NH<sub>3</sub>-assisted hydrolysis of the Si–Si bond in the silicon cluster model SiH(OH)<sub>2</sub>-SiH<sub>3</sub> in aqueous solution, 3 extra explicit H2O, [etchant] = 1 M, associative pathway by r2SCAN-D4/SMD//B3LYP-D4 (remark: this method missed its lab check) => Gibbs energy of the reactant complex relative to the separated reactants (25 °C) 0.1 kJ/mol, Gibbs energy of the first intermediate relative to the separated reactants (adduct, 25 °C) 42.8 kJ/mol, Gibbs energy of the second intermediate relative to the separated reactants (adduct, 25 °C) 32.4 kJ/mol, Gibbs energy of the third transition state relative to the separated reactants (Si-Si breaks, 25 °C) 44.6 kJ/mol, Gibbs energy of the third intermediate relative to the separated reactants (with the bond broken and a new group on the center, 25 °C) 7.8 kJ/mol, Gibbs energy of the fourth transition state relative to the separated reactants (H transfer, 25 °C) 3.7 kJ/mol